Calculated properties

Crystal  Symmetry  Functional  Result
CaNiCoO(PO<sub>4</sub>)<sub>2</sub>  Pm, monoclinic  r²SCAN+U  volume 11.7 Å^3/atom
Li<sub>3</sub>AmBr<sub>6</sub>  C2, monoclinic  r²SCAN+rVV10  ⟨q<sub>Bader</sub>⟩(Li) 0.91 e; ⟨q<sub>Bader</sub>⟩(Am) 1.88 e; ⟨q<sub>Bader</sub>⟩(Br) -0.77 e